DFT results

otherwise H-terminated Si(111), band of the Si-H stretch of SiH bonded to three Si (2 modes per cell) at the reacting site before the step SiH2Cl2(g) → SiHCl2* + H* (at two neighbouring top atoms (bare Si and bare Si)), supercell cross-section 1.2 nm²
functional: rev-vdW-DF2
remark: not checked against measurements
surface-normal component of the infrared intensity per cell: 27 km/mol

clean Si0.5Ge0.5(001)-2×1, band of the Si-Si stretch of SiH3 bonded to Si (mixed with the motion of the slab's own bonds; one mode per cell) at the reacting site after the step SiH4(g) → SiH3* + H* (at the two atoms of one dimer (bare Si and bare Si)), supercell cross-section 2.5 nm²
functional: r²SCAN+rVV10
remark: not checked against measurements; this method's intensities are noisy on Si and Ge, and weak ones by twofold or more; the product may have lower forms
surface-normal component of the infrared intensity per cell: 0.2 km/mol

pristine (0001) facet of alpha-Al₂O₃, band of the rock of CH3 bonded to Si (the highest in wavenumber of 3 such; 3 modes per cell) at the reacting site after the step SiMe3(NMe2) → SiMe3* + NMe2*, supercell cross-section 1.4 nm²
functional: rev-vdW-DF2
remark: not checked against measurements; the product may have lower forms
surface-normal component of the infrared intensity per cell: 43 km/mol

OH-terminated α-cristobalite SiO₂(101) with 4.9 single Si-OH groups per nm², band of the O-H stretch of weakly hydrogen-bonded OH bonded to Si (one mode per cell) at the reacting site after the step O-HfCl3* + H2S → O-HfCl2(SH)* + HCl (earlier: HfCl4 binds at O-H and loses Cl as HCl), supercell cross-section 1.6 nm²
functional: DFT (PBEsol)
remark: not checked against measurements; the product may have lower forms; rough, from few k-points
sum of the two in-plane components of the infrared intensity per cell: 1500 km/mol

AlN(10-10), with one NH2 on each top Al and one H on each top N, band of the bend of NH bonded to three Al (the lower in wavenumber of 2 such; 2 modes per cell) at the reacting site before the step N-H* + HfCl4 → N-HfCl3* + HCl, 0.9 nm² cell
functional: DFT (PBEsol)
remark: not checked against measurements
surface-normal component of the infrared intensity per cell: 0.5 km/mol

HfO₂(1̄11) (monoclinic, hydroxylated, terminal OH 2.3/nm², bridging OH 2.3/nm²), band of the antisymmetric Hf-O stretch of O bonded to four Hf (mixed with the skeletal bend at Hf bonded to two Cl and three O; skeletal bend at Hf bonded to six O; one mode per cell) at the reacting site before the step (O)2HfCl2* + H2O → (O)2HfCl(OH)* + HCl (earlier: HfCl4 binds at O-H and loses Cl as HCl, then the grafted group loses Cl as HCl to another O-H), supercell cross-section 1.3 nm²
functional: DFT (PBEsol)
remark: not checked against measurements; less sure, as it couples to atoms that were held; rough, from few k-points
sum of the two in-plane components of the infrared intensity per cell: 340 km/mol

TiN(111), with a full layer of O in the places of the next N, band of the symmetric Ti-O stretch of O bonded to three Ti (mixed with the motion of the slab's own bonds; the 3rd highest in wavenumber of 3 such; 2 modes per cell), supercell cross-section 0.9 nm²
functional: rev-vdW-DF2
remark: not checked against measurements; an idealized termination; less sure, as it couples to atoms that were held
surface-normal component of the infrared intensity per cell: 0.0 km/mol

GaN(0001) with Ga on-top site coverages θ(NH₂) = 0.75 and θ(NH₃) = 0.25, band of the rock of NH2 bonded to Ga (mixed with the wag of NH2 bonded to Ga; the 2nd highest in wavenumber of 3 such; 4 modes per cell), supercell cross-section 1.0 nm²
functional: DFT (PBEsol)
remark: not checked against measurements; the slab has an unscreened polarization field; rough, from few k-points
sum of the two in-plane components of the infrared intensity per cell: 230 km/mol